According to SevenNet-0 (machine-learned potential), Y2ScBiO6 (space group R3) has a polycrystalline shear modulus in the Voigt-Reuss-Hill approximation of 47.71 GPa, a VRH-averaged elastic modulus E of 128.0 GPa, an elastic constant C11 of 226.1 GPa, an elastic constant C12 of 130.6 GPa, an elastic constant C13 of 98.97 GPa and an elastic constant C33 of 149.0 GPa.
At the DFT-LDA level, alpha-tin monoselenide shows a polycrystalline shear modulus in the Voigt-Reuss-Hill approximation of 22.39 GPa, a VRH-averaged elastic modulus E of 56.13 GPa and a Poisson's ratio (Voigt–Reuss–Hill average) of 0.253. Experiment gives SnSe (Pnma) a shear modulus of 9.7 GPa (ultrasonic pulse echo), a Young's modulus of 26.4 GPa (ultrasonic pulse echo) and a Poisson's ratio of 0.22 (α).
At the r2SCAN meta-GGA level, antiperovskite Mn3GaC (space group No. 221) (remark: doubtful) shows a polycrystalline shear modulus in the Voigt-Reuss-Hill approximation of 86.80 GPa, a VRH-averaged elastic modulus E of 212.1 GPa, an elastic constant C11 of 271.9 GPa, an elastic constant C12 of 54.44 GPa, an elastic constant C44 of 74.62 GPa and a Poisson's ratio (Voigt–Reuss–Hill average) of 0.222.
At the DFT (PBE) level, RuSbAs (space group No. 31) shows a polycrystalline shear modulus in the Voigt-Reuss-Hill approximation of 88.79 GPa and a VRH-averaged elastic modulus E of 217.5 GPa.
According to rVV10, CdI2 (cadmium(II) iodide) (space group No. 166) has a polycrystalline shear modulus in the Voigt-Reuss-Hill approximation of 8.85 GPa, a VRH-averaged elastic modulus E of 23.20 GPa, an elastic constant C11 of 41.66 GPa, an elastic constant C12 of 17.28 GPa and an elastic constant C13 of 11.39 GPa. When CdI2 (CdI2 type, P-3m1) is measured, the shear modulus is 8.51 GPa (298 K, Hill average of single-crystal elastic constants, Brillouin scattering).
According to SevenNet-l3i5 (machine-learned potential), CrMnSTe (space group No. 156) has a polycrystalline shear modulus in the Voigt-Reuss-Hill approximation of 29.78 GPa, a VRH-averaged elastic modulus E of 77.26 GPa, an elastic constant C11 of 90.90 GPa, an elastic constant C12 of 47.51 GPa, an elastic constant C13 of 35.58 GPa and an elastic constant C33 of 163.4 GPa.
According to PET-OMat-S (machine-learned potential), In2AlSbAs2 (space group No. 44) (in the unit cell of In2GaSbAs2) has a polycrystalline shear modulus in the Voigt-Reuss-Hill approximation of 26.20 GPa, a VRH-averaged elastic modulus E of 66.55 GPa, a Poisson's ratio (Voigt–Reuss–Hill average) of 0.270, a polycrystalline P-wave velocity of 4.109 km s⁻¹, a polycrystalline transverse sound velocity of 2.307 km s⁻¹ and an elastic Debye temperature θD of 246.8 K.
At the PET-OMat-S (machine-learned potential) level, TaIrCoAl intermetallic (space group No. 99) shows a polycrystalline shear modulus in the Voigt-Reuss-Hill approximation of 93.81 GPa, a VRH-averaged elastic modulus E of 245.7 GPa, an elastic constant C11 of 337.2 GPa, an elastic constant C12 of 132.4 GPa, an elastic constant C13 of 167.7 GPa and an elastic constant C33 of 324.3 GPa.